## ScCoPdZn (F-43m)
r²SCAN results
mean spins by Hirshfeld partitioning (Co): 1.39 μB

## ZrTi2Fe (P4/mmm)
r²SCAN results
mean spins by Hirshfeld partitioning (Fe): 1.47 μB

## ScTiFeCo (F-43m)
r²SCAN results
mean spins by Hirshfeld partitioning (Fe): 1.08 μB
mean spins by Hirshfeld partitioning (Co): 1.02 μB

## Ti2CrSi2 (P4/mbm)
r²SCAN results
mean spins by Hirshfeld partitioning (Cr): 1.69 μB

## Hf3FeZn2 (Cmmm)
r²SCAN results
mean spins by Hirshfeld partitioning (Fe): 1.56 μB

## Ti3Mn2Cu (P4/mmm)
r²SCAN results
mean spins by Hirshfeld partitioning (Mn): 2.43 μB

## V2Co2Zn (P4/mbm)
r²SCAN results
remark: The state that began with all its spins parallel has lost its moments, and lies 11 meV per spin above this order in r2SCAN, which is far less than parallel spins do in the model. So its spins don't follow the model, and none of these values can be relied on
mean spins by Hirshfeld partitioning (Co): 0.74 μB

## Hf2MoCo (Fm-3m)
r²SCAN results
remark: The state that began with all its spins parallel has lost its moments, and lies 31 meV per spin above this order in r2SCAN, which is far less than parallel spins do in the model. So its spins don't follow the model, and none of these values can be relied on
mean spins by Hirshfeld partitioning (Co): 1.06 μB

## CrRh2O6 (P-31m)
r²SCAN results
mean spins by Hirshfeld partitioning (Cr): 2.16 μB

## Ta6WFe (I4/mmm)
r²SCAN results
mean spins by Hirshfeld partitioning (Fe): 1.70 μB

## Y2Co (C2/m)
r²SCAN results
mean spins by Hirshfeld partitioning (Co): 1.15 μB

## Ti2CrPt2CuAl2 (P-4m2)
r²SCAN results
remark: The state that began with all its spins parallel has moments of quite other sizes, and lies 204 meV per spin above this order in r2SCAN, which is far more than in the model. So its spins don't follow the model, and none of these values can be relied on
mean spins by Hirshfeld partitioning (Cr): 0.50 μB

## CrNi6Zn (P4/mmm)
r²SCAN results
mean spins by Hirshfeld partitioning (Cr): 2.35 μB

## Y12Co6In (Im-3)
r²SCAN results
mean spins by Hirshfeld partitioning (Co): 0.89 μB

## CrRu3 (P6_3/mmc)
r²SCAN results
mean spins by Hirshfeld partitioning (Cr): 2.35 μB

## Hf3NbFe2 (P4/mmm)
r²SCAN results
mean spins by Hirshfeld partitioning (Fe): 1.16 μB

## Nb14FeIr (P4/mmm)
r²SCAN results
mean spins by Hirshfeld partitioning (Fe): 2.18 μB

## Sc3Zr2Fe2 (C2/m)
r²SCAN results
mean spins by Hirshfeld partitioning (Fe): 1.76 μB